Calculated properties

MnIn17Ga18As35Te in Pm was studied in r2SCAN+rVV10, where its calculated electronic band gap equals 0.4 eV. Within HSE06, CuP$_{15}$ in No. 2 is found to have a calculated minimum direct energy gap of 2.17 eV. Zr$_{35}$N$_{36}$ in No. 187 was studied in r²SCAN, where its formation energy per atom equals -1.9 eV per atom. The hydrogen interstitial in Bi$_{4}$BaTe$_{4}$ in No. 164 was studied in r2SCAN+rVV10 (remark: in a cell of 27 atoms), where its ΔV$_{rel}$(H_i) equals -2.7 Å³. The (100) surface of LuGeSe3 in P21/c was studied in r2SCAN+D4, where its surface energy γ equals 0.2 J/m^2. Within HSE06, CsGa3Te4 in Pbam is found to have a calculated electronic band gap of 1.5 eV. Hf$_{2}$LaN$_{4}$ in No. 62 was studied in r²SCAN, where its volumetric mass density equals 9.76 g/cm³, its signed distance to the hull of all other phases (positive above) equals 184 meV/atom, its cohesive energy (E$_{coh}$) equals 6.70 eV per atom and its electronic DOS g(E$_{F}$) equals 0.45 per eV per atom. Within r2SCAN+U, 2H-copper scandium oxide is found to have a formation energy per atom of -2.7 eV per atom.